First-principles data

Q: What does LAK on r2SCAN geometries give for a Ga atom (bonded to 4 O; 3.91 Å from the defect) at an O vacancy (charge 0; the missing O was bonded to 3 In and 1 Ga; nearest metals In at 1.7 Å, In at 2.2 Å, Ga at 2.2 Å, In at 2.3 Å and Ga at 3.5 Å) in InGaZnO4 in the amorphous phase (remark: such values missed their lab check; a learned potential made the glass; it may ionize in a larger cell)?
A: The ⁷¹Ga quadrupole coupling C_Q (eQV_zz/h) is 19.7 MHz.